According to r2SCAN+U, Ni3PtO2(BO3)2 in C2/m has a calculated least direct gap of 2.58 eV and a calculated band gap with spin-orbit coupling of 2.54 eV.
At the r2SCAN+U level, CdMn₂TiO₆ in R3 shows an electron mass (in the ab plane) of 3.8 m_e and an electron mass (along c) of 2.7 m_e.